Calculations on the reaction O-SiCl3* + H2O → O-SiCl2(OH)* + HCl (co-reactant's ligand exchange; following O-H* + SiCl4 → O-SiCl3* + HCl; the grafted Si is bonded to one O of the surface) on α-cristobalite SiO₂(101) surface with a single-silanol density of 4.9 nm⁻² (surface cell area 1.63 nm²) with rev-vdW-DF2//r2SCAN+rVV10 (remark: not checked against measurements) yield an adsorption energy before reaction (negative if bound) of -0.69 eV, a reaction energy (from the separated reactants to the separated products) of -0.29 eV, a reaction energy (from the separated reactants to the separated products, at the best site found) of -0.42 eV, a reaction energy (from the separated reactants to the adsorbed products, before desorption) of -0.76 eV and a desorption energy of the gaseous product of 0.47 eV. With ωB97M-V//r2SCAN+rVV10, we obtain for the etch step (*Si)SiCl3 + Cl2(g) → *SiCl + SiCl4(g) (Cl2 breaking the last Si-Si back bond; once the site has reacted with 2 HCl) on (2×1)-reconstructed Si(100) carrying one H on every dimer atom (surface unit cell of 1.18 nm²) (remark: not checked against measurements) an adsorption energy before reaction (negative if bound) of -0.24 eV and a reaction energy (from the separated reactants to the separated products, at the best site found) of -3.26 eV. Calculations on the reaction O-H* + GaMe3 → O-GaMe2* + CH4 (first ligand exchange) on hydroxylated monoclinic HfO2(001), with 7.6 bridging OH per nm² (1.06 nm² surface cell) with RPBE//r2SCAN+rVV10 (remark: not checked against measurements) yield an adsorption energy before reaction (negative if bound) of 0.25 eV, a reaction energy (from the separated reactants to the separated products) of -0.48 eV, a reaction energy (from the separated reactants to the separated products, at the best site found) of -1.18 eV, a reaction energy (from the separated reactants to the adsorbed products, before desorption) of -0.37 eV and a desorption energy of the gaseous product of -0.11 eV. With HSE06-D3(BJ)//r2SCAN+rVV10, we obtain for the reaction O-H* + AlMe2Cl → O-AlMeCl* + CH4 (first ligand exchange) on m-ZrO₂(1̄11) surface hydroxylated with 4.5 bridge-bonded OH per nm² (surface cell area 1.33 nm²) (remark: not checked against measurements) an adsorption energy before reaction (negative if bound) of -2.85 eV, a reaction energy (from the separated reactants to the separated products) of -3.74 eV, a reaction energy (from the separated reactants to the adsorbed products, before desorption) of -3.87 eV and a desorption energy of the gaseous product of 0.13 eV. Calculations on the reaction CCTBA → CO* + C11H10Co2O5* (dissociative adsorption) on bare α-Al2O3(0001) (1.37 nm² cell) with rev-vdW-DF2//r2SCAN+rVV10 (remark: not checked against measurements; a more strongly bound state lies off this path) yield an adsorption energy before reaction (negative if bound) of -1.24 eV. With ωB97M-V//r2SCAN+rVV10 with a CCSD(T) cluster correction, we obtain for the reaction SiH2(g) + H* → SiH3* (insertion in a surface bond) at a surface C atom on 4H-SiC(0001̄):H (surface cell area 0.98 nm²) (remark: not checked against measurements; a structure isn't fully relaxed) an adsorption energy before reaction (negative if bound) of -0.35 eV and a reaction energy (from the separated reactants to the product) of -2.85 eV. Calculations on the reaction GeH4(g) → GeH3* + H* (dissociative adsorption; GeH3 goes to the Ge atom and H to the Ga atom) at the two atoms of one dimer (bare Ge and bare Ga) on clean Ge(001)-2x1 (surface cell area 2.56 nm²) with HSE06-D3(BJ)//r2SCAN+rVV10 (remark: not checked against measurements) yield an adsorption energy before reaction (negative if bound) of -0.47 eV and a reaction energy (from the separated reactants to the product) of -1.21 eV. With HSE06-D3(BJ)//r2SCAN+rVV10, we obtain for the reaction SiH2Cl2(g) → SiH2Cl* + Cl* (dissociative adsorption; SiH2Cl goes to the Ge atom and Cl to the Si atom) at the two atoms of one dimer (bare Si and bare Ge) on otherwise H-covered Si0.75Ge0.25(001)-2×1, strained to the lattice of Si (−1.0%) (2.36 nm² cell) (remark: not checked against measurements; one random arrangement of the alloy) an adsorption energy before reaction (negative if bound) of -0.54 eV and a reaction energy (from the separated reactants to the product) of -2.30 eV. With rev-vdW-DF2//r2SCAN+rVV10, we obtain for the etch step COF2(g) → COF (on 1 O) + F (on 1 W) (COF2 breaking its C-F bond) on clean m-WO₃(001) (surface unit cell of 1.08 nm²) (remark: not checked against measurements) an adsorption energy before reaction (negative if bound) of -0.58 eV and a reaction energy (from the separated reactants to the product) of 0.15 eV. With ωB97M-V//r2SCAN+rVV10, we obtain for the reaction C-H* + Hf(NMe2)4 → C-Hf(NMe2)3* + HNMe2 (ligand exchange on a hydrogen-ended surface) on diamond(111), with one H on each top C atom (surface cell area 0.88 nm²) (remark: not checked against measurements; crowded by its periodic images) an adsorption energy before reaction (negative if bound) of -0.92 eV. With RPBE//r2SCAN+rVV10, we obtain for the reaction In(CH3)3(g) → In(CH3)2* + CH3* (dissociative adsorption; In(CH3)2 goes to the N atom and CH3 to the Al atom) at two top atoms that surface each other across a trough (bare Al and bare N) on clean AlN(10-10) (1.23 nm² cell) (remark: not checked against measurements) an adsorption energy before reaction (negative if bound) of -0.79 eV and a reaction energy (from the separated reactants to the product) of -1.01 eV. Calculations on the etch step (*Ge)2(*GeH)GeH + HF(g) → (*Ge)2GeHF + *GeH2 (HF breaking the Ge-Ge dimer bond) on Ge(100)-(2×1), with one H on each dimer atom (1.28 nm² cell) with rev-vdW-DF2//r2SCAN+rVV10 (remark: not checked against measurements) yield an adsorption energy before reaction (negative if bound) of -0.15 eV and a reaction energy (from the separated reactants to the product) of -0.27 eV. Calculations on the reaction O-H* + TiCl4 → O-TiCl3* + HCl (first ligand exchange) on hydroxylated (010) surface of β-Ga₂O₃ with terminal and bridging OH densities of 5.8 and 5.8 nm⁻², respectively (surface cell area 1.37 nm²) with HSE06-D3(BJ)//r2SCAN+rVV10 (remark: not checked against measurements) yield an adsorption energy before reaction (negative if bound) of -1.96 eV and a reaction energy (from the separated reactants to the separated products, at the best site found) of -1.53 eV. With r2SCAN+rVV10, we obtain for the ligand transfer O* + NbF5 → O-NbF4* + F*, which hands F to a top Zn atom (originally bonded to 3 O) on bare wurtzite ZnO(10-10) (1.34 nm² cell) (remark: not checked against measurements) an adsorption energy before reaction (negative if bound) of -3.02 eV and a reaction energy (from the separated reactants to the product) of -2.69 eV. Calculations on the reaction N-Hf(C5H5)(NMe2)2* + N2H4 → N-Hf(C5H5)(NMe2)(NHNH2)* + HNMe2 (co-reactant's ligand exchange; following N-H* + HfCp(NMe2)3 → N-Hf(C5H5)(NMe2)2* + HNMe2; the grafted Hf is bonded to one NH of the surface) on beta-Si₃N₄ (0001) surface, 6.0 NH₂/nm² + 6.0 NH/nm² (surface cell area 1.50 nm²) with ωB97M-V//r2SCAN+rVV10 (remark: not checked against measurements) yield an adsorption energy before reaction (negative if bound) of -0.51 eV, a reaction energy (from the separated reactants to the separated products) of 0.02 eV, a reaction energy (from the separated reactants to the separated products, at the best site found) of -0.36 eV, a reaction energy (from the separated reactants to the adsorbed products, before desorption) of -0.06 eV and a desorption energy of the gaseous product of 0.07 eV. With HSE06-D3(BJ)//r2SCAN+rVV10, we obtain for the reaction PH3(g) → PH2* + H* (dissociative adsorption) at the two atoms of one dimer (bare Si and bare Si) on clean Si(001)-2×1 with one As atom just underneath the site (surface cell area 2.36 nm²) (remark: not checked against measurements; its electronic state is in doubt) an adsorption energy before reaction (negative if bound) of -1.36 eV and a reaction energy (from the separated reactants to the product) of -2.19 eV. With RPBE//r2SCAN+rVV10, we obtain for the ligand transfer F* + BCl3 → Cl* + BFCl2, which hands Cl to a top Sn atom (originally bonded to 5 O and 1 F) on fluorinated rutile SnO₂(110) slab with 9.3 surface F per nm² (surface unit cell of 1.29 nm²) (remark: not checked against measurements; sensitive to the slab's thickness) an adsorption energy before reaction (negative if bound) of 0.24 eV, a reaction energy (from the separated reactants to the separated products) of -0.62 eV, a reaction energy (from the separated reactants to the adsorbed products, before desorption) of -0.47 eV and a desorption energy of the gaseous product of -0.14 eV. Calculations on the reaction GeH4(g) + H* → GeH3* + H2(g) (exchange with a surface group; the molecule's Ge atom gives one of its own H atoms to the leaving group, and takes the surface's) at a surface Si atom on H/Si(001)-(2×1) with one subsurface Ge atom under the active site (surface cell area 2.36 nm²) with RPBE//r2SCAN+rVV10 (remark: not checked against measurements) yield an adsorption energy before reaction (negative if bound) of 0.18 eV, a reaction energy (from the separated reactants to the separated products) of -0.10 eV, a reaction energy (from the separated reactants to the adsorbed products, before desorption) of 0.05 eV and a desorption energy of the gaseous product of -0.15 eV. Calculations on the ligand transfer F* + HCl → Cl* + HF, which hands Cl to a top Zr atom (originally bonded to 6 F) on β-ZrF₄(100) slab (surface unit cell of 1.54 nm²) with ωB97M-V//r2SCAN+rVV10 (remark: not checked against measurements) yield an adsorption energy before reaction (negative if bound) of -0.60 eV, a reaction energy (from the separated reactants to the separated products) of 0.27 eV, a reaction energy (from the separated reactants to the adsorbed products, before desorption) of -0.20 eV and a desorption energy of the gaseous product of 0.47 eV. With RPBE//r2SCAN+rVV10, we obtain for the etch step CH3Cl(g) → CH3 (on 1 Ir) + Cl (on 1 Ir) (CH3Cl breaking its C-Cl bond) on bare IrO₂(110) surface (surface unit cell of 1.20 nm²) (remark: not checked against measurements) an adsorption energy before reaction (negative if bound) of -0.58 eV. Calculations on the reaction Ga(CH3)3(g) → Ga(CH3)2* + CH3* (dissociative adsorption; Ga(CH3)2 goes to the N atom and CH3 to the Ga atom) at two bonded surface atoms (bare Ga and bare N) on Al₀.₂₅Ga₀.₇₅N(101̄0) surface without adsorbates (surface cell area 1.29 nm²) with rev-vdW-DF2//r2SCAN+rVV10 (remark: not checked against measurements; one random arrangement of the alloy) yield an adsorption energy before reaction (negative if bound) of -1.47 eV and a reaction energy (from the separated reactants to the product) of -2.32 eV. Calculations on the ligand transfer F* + SiCl2(CH3)2 → Cl* + SiFCl(CH3)2, which hands Cl to a top Al atom (originally bonded to 5 F) on α-AlF₃(011̄2), 5c site (surface unit cell of 1.92 nm²) with r2SCAN+rVV10 (remark: not checked against measurements) yield an adsorption energy before reaction (negative if bound) of -1.02 eV and a reaction energy (from the separated reactants to the adsorbed products, before desorption) of -1.20 eV. Calculations on the reaction Hf(NMe2)4 → Hf(NMe2)3* + NMe2* (dissociative adsorption) on bare rutile TiO2(110) (surface cell area 1.15 nm²) with HSE06-D3(BJ)//r2SCAN+rVV10 (remark: not checked against measurements; charge probably enters the slab's conduction band, so it's sensitive to the k-mesh and method; sensitive to the slab's thickness) yield an adsorption energy before reaction (negative if bound) of -2.81 eV.